Compound  Space group  Case  Functional  Result
LuPt2Ga2  P-3m1  -  r2SCAN meta-GGA  volume 18.8 Å³ per atom
NaAlSn5  P21  -  r2SCAN+rVV10  shear modulus 22 GPa; Young's modulus 56 GPa
AlSi4C4N  Pmn21  -  r2SCAN meta-GGA  density 3.23 g/cm³; cohesive energy 6.29 eV/atom
InGaTe5  I-4  (1 0 0)-oriented surface  r2SCAN meta-GGA  surface energy 0.19 J/m²